Compound & Symmetry & Case & Functional & Result & measured \\
\hline
Ta2ZrO7 & Cm & - & r2SCAN & density 6.62 g/cm³; energy above competing phases 39 meV/atom; cohesive energy 7.40 eV/atom & - \\
TlRbBr4 & I4_1/a & - & r2SCAN+rVV10 & density 4.54 g/cm³; energy above competing phases 7 meV/atom; cohesive energy 2.60 eV/atom & - \\
TiGaYS5 & P-1 & no spin & r2SCAN+rVV10 & density 3.56 g/cm³; cohesive energy 4.94 eV/atom & - \\
layered CrLiO2 & - & - & r2SCAN+U & density 4.33 g/cm³; energy above competing phases -139 meV/atom & - \\
NbRuO5 & P4/nmm & - & r2SCAN+rVV10 & density 4.80 g/cm³; energy above competing phases 283 meV/atom; cohesive energy 5.68 eV/atom; states at Fermi level 0.44 per eV per atom & - \\
GeIrO3 & P-1 & - & r2SCAN & density 9.99 g/cm³; energy above competing phases 109 meV/atom; cohesive energy 5.17 eV/atom; states at Fermi level 0.25 per eV per atom & - \\
bobierrite (Mg3(PO4)2·8H2O) & - & - & r2SCAN+rVV10 & density 2.22 g/cm³; energy above competing phases -5 meV/atom; cohesive energy 4.31 eV/atom & density 2.17 g/cm³ (monoclinic, 298 K) \\
SiB2CS2 & P3m1 & - & r2SCAN+rVV10 & density 2.76 g/cm³; energy above competing phases 36 meV/atom; cohesive energy 5.63 eV/atom & - \\